crystal	space group	system	theory	remark	E_vac − E_CBM [eV]
UCrO4	P21/c	(001) slab, film 5.3 angstroms in thickness	HSE06	doubtful	2.74